Simulation summary

crystal; case; theory; remark; transition-state energy relative to that on the clean surface, both referenced to the gas phase [eV]
reaction Ru(cymene)(chd)* → Ru(cymene)* + chd* on Ru(0001) precovered with 5.7 NH per nm²; 1.59 nm² cell, chd: 1,3-cyclohexadiene, cymene: p-cymene; r2SCAN+rVV10//rev-vdW-DF2; "the same calculation in rev-vdW-DF2 missed its lab check on clean surfaces' barriers; the barrier may be too high, as the path starts above the reactants' lowest state; the clean surface's value is doubtful; it binds differently on the clean surface"; 2.20
dissociation of adsorbed H2O2 into adsorbed OOH and H on CH2CHCH2-precovered Rh(111) (3.0 CH2CHCH2 per nm²); surface cell area 1.01 nm²; optB88-vdW//rev-vdW-DF2; "the same calculation in rev-vdW-DF2 missed its lab check on clean surfaces' barriers; a reactant or product has no intact minimum; the clean surface's value is doubtful"; 0.04
the reaction MoH2Cp2* → MoHCp2* + H* on Si-terminated tetragonal MoSi2(112) precovered with 3.6 N(CH3)2 per nm²; 1.65 nm² cell; optB88-vdW//rev-vdW-DF2; "the same calculation in rev-vdW-DF2 missed its lab check on clean surfaces' barriers; it binds differently on the clean surface"; 1.15
TiBr4* → TiBr3* + Br* on Si-terminated C54-TiSi2(111) with 17.6 H/nm² preadsorbed; surface cell area 1.36 nm²; r2SCAN+rVV10//rev-vdW-DF2; "the same calculation in rev-vdW-DF2 missed its lab check on clean surfaces' barriers; the layer has a lower arrangement that the search missed; the surface itself rearranges; the search may have missed a lower arrangement of the layer; may include a further rebuilding of the surface; it binds differently on the clean surface"; 0.90
surface reaction SiHCl3_ad → SiCl3_ad + H_ad on Si-terminated NbSi2(10-12) in the presence of 6.5 coadsorbed Br per nm²; surface cell area 1.53 nm²; optB88-vdW//rev-vdW-DF2; "the same calculation in rev-vdW-DF2 missed its lab check on clean surfaces' barriers; the barrier may be too high, as the path starts above the reactants' lowest state; the surface itself rearranges; the layer rearranges into a higher form than its reference, and a lower one may exist; the clean surface's value is doubtful"; 1.30
the reaction Ni(CH2CHCH2)(Cp)* → Ni(CH2CHCH)(Cp)* + H* on Si-terminated NiSi2(111) precovered with 2.6 N(CH3)2 per nm²; 1.15 nm² cell; RPBE//rev-vdW-DF2; it binds differently on the clean surface; 1.23
reaction Ir(MeCp)(cod)* + O* → Ir(MeCp)* + cyclo[CH(O)CH2CH2CHCHCH2CH2CH]* on Ir(111) precovered with 5.0 O per nm²; 1.61 nm² cell, cod: 1,5-cyclooctadiene; r2SCAN+rVV10//rev-vdW-DF2; "the same calculation in rev-vdW-DF2 missed its lab check on clean surfaces' barriers; the clean surface's value is doubtful; DFT didn't follow the whole path; the clean surface's cell may differ in width"; 0.62
reaction H2* → 2 H* on Al/Ir-terminated IrAl(110) precovered with 3.9 Al per nm²; surface cell area 1.02 nm²; rev-vdW-DF2; "this method missed its lab check on clean surfaces' barriers; the clean surface's value is doubtful; it binds differently on the clean surface"; 1.03
the reaction Mo(CH2CHCH2)Cp(CO)2* → MoCp(CO)2* + CH2CHCH2* on Mo(110) precovered with 4.6 O per nm²; 1.75 nm² cell; rev-vdW-DF2; "this method missed its lab check on clean surfaces' barriers; the clean surface's value is doubtful"; 0.72
cleavage of Si2H6* to 2 SiH3* on Si-terminated Mo3Si(110) at 3.7 N(CH3)2 nm⁻² precoverage; surface cell area 1.35 nm²; r2SCAN+rVV10//rev-vdW-DF2; "the same calculation in rev-vdW-DF2 missed its lab check on clean surfaces' barriers; the layer rearranges into a higher form than its reference, and a lower one may exist; the search may have missed a lower arrangement of the layer; the clean surface's value is doubtful"; 0.31
the reaction AlH3(N(CH3)3)* → AlH2(N(CH3)3)* + H* on Al-terminated Al3Ta(110) precovered with 3.6 N(CH3)2 per nm²; 1.4 nm² cell; r2SCAN+rVV10//rev-vdW-DF2; "the same calculation in rev-vdW-DF2 missed its lab check on clean surfaces' barriers; the layer rearranges into a higher form than its reference, and a lower one may exist; only an estimate, as no saddle converged; it binds differently on the clean surface; the clean surface's value is doubtful; the top lies below the separated reactants or products"; 0.88
reaction AlH3(N(CH3)3)* → AlH3* + N(CH3)3* on Al-terminated θ-CuAl2(001) precovered with 1.1 hfac per nm²; 1.83 nm² cell, hfac: hexafluoroacetylacetonate; rev-vdW-DF2; "this method missed its lab check on clean surfaces' barriers; the saddle has no imaginary mode on a rigid slab; the clean surface's cell may differ in width"; 0.06
surface step Si2H6* + Cl* → SiH3SiH2* + HCl* on the Si-terminated (112) surface of tetragonal WSi2 with 8.0 pre-adsorbed Cl per nm²; surface cell area 1.24 nm²; RPBE//rev-vdW-DF2; "the layer has a lower arrangement that the search missed; the barrier may be too high, as the path starts above the reactants' lowest state; the surface itself rearranges; the layer rearranges into a higher form than its reference, and a lower one may exist; may include a further rebuilding of the surface"; 2.55
Al(CH3)2Cl* → Al(CH3)2* + Cl* step on NiAl(110) with Al/Ni termination and a dmap precoverage of 2.4 nm⁻²; 1.64 nm² cell, dmap: 1-dimethylamino-2-propoxide; r2SCAN+rVV10//rev-vdW-DF2; "the same calculation in rev-vdW-DF2 missed its lab check on clean surfaces' barriers; the layer has a lower arrangement that the search missed; the clean surface's cell may differ in width"; 0.62
reaction Si3H8* → SiH3SiH2* + SiH3* on Si-terminated IrSi(011) (axes b < a < c) precovered with 5.1 F per nm²; surface cell area 1.57 nm²; rev-vdW-DF2; "this method missed its lab check on clean surfaces' barriers; the surface itself rearranges; only an estimate, as no saddle converged; the clean surface's value is doubtful; further bonds break past the saddle"; -0.07
reaction NiCp2* → Ni(Cp)* + (Cp)* on Ni/Si-terminated NiSi(111) precovered with 2.6 N(CH3)2 per nm²; surface cell area 1.54 nm²; RPBE//rev-vdW-DF2; "only an estimate, as no saddle converged; the clean surface's value is doubtful"; 1.38